Simulation summary

Calculations on a surface Rh atom (bonded to 9 Rh, and to I of the adsorbate; 0.1 Å above the adsorbate-free surface's top heavy atom; one of 3 alike) beside intact adsorbed HI on bare Rh(111) slab (adsorbed at an areal density of 1.01/nm²) with r2SCAN on r2SCAN+rVV10 geometries (remark: at best metastable, as a reacted form is lower) yield a Bader charge of Rh (ground state) of -0.07 e, a Bader charge of Rh (with the core hole, counting its charge) of -0.16 e and a range of the initial-state Rh 3d5/2 shifts over the like atoms (highest less lowest) of 0.16 eV.
With r2SCAN, we obtain for amorphous TiSi₂O₆ with one added Rh atom (charge q = +1, average of all cells) (remark: a learned potential made the glass) a Bader charge of Rh (at the transition state of migration) of 0.72 e, a net spin moment (at the transition state of migration) of 1 μB, a distance from Rh to its nearest atom (at the transition state of migration) of 2.12 Å and a strain energy of the glass (at the transition state of migration) of 0.81 eV.
With r2SCAN, we obtain for amorphous Na₂Si₂O₅ with one added Rh atom (defect charge 0, energetically preferred site of each cell, arithmetic mean over cells) (remark: a learned potential made the glass) a Bader charge of Rh of -0.03 e and a net spin moment of 1 μB.
With r2SCAN, we obtain for rhodium diffusion by exchange with a vacancy in TaB₂ (tantalum diboride) (P6/mmm, #191) (substitutional on the Ta site, paired with V_Ta) a Bader charge of Rh (in the lowest state) of -0.17 e, a magnetic moment of Rh (in the lowest state) of 0 μB, a relaxation volume (in the lowest state) of -2.1 Å³, a shortest Rh-B distance (in the lowest state) of 2.11 Å and a shortest Rh-Ta distance (in the lowest state) of 2.68 Å.